{"formula": "L12 Pt3In", "sg": "Pm-3m", "case": "(111) surface", "xc": "RPBE", "adsorption energy of H by RPBE [eV]": -0.46, "adsorption energy of CH3 by RPBE [eV]": 0.79, "adsorption energy of H less that of CH3 by RPBE [eV]": -1.25}